According to r²SCAN+rVV10, a missing O atom near the SiO2-on-4H-SiC interface on the polar faces (model 3) (1.9 Å into the amorphous SiO2 from interface 1, the Si face, (0001), of 4H-SiC against SiO2, total charge 0, reaction: Si-Si + H2 → Si-H + H-Si) (remark: one path at one site in one model; the reactants have a lower arrangement; not checked against measurements) has an energy of the initial state with respect to the neutral site plus free H2 of -0.05 eV.

According to HISS, an O vacancy near the interface of HfSiO4 on Si(001) (0.9 Å into the amorphous HfSiO4 from interface 1, the upper (001) face of Si against HfSiO4, total charge 0, reaction: Si-Si + H2 → Si-H + H-Si) (remark: one path at one site in one model; not checked against measurements) has an energy of the initial state with respect to the neutral site plus free H2 of 0.23 eV, an E_TS − E(site⁰) − E(H2, gas) of 1.79 eV and a FS energy referenced to the separated reactants, neutral site and gas-phase H2 of -0.61 eV.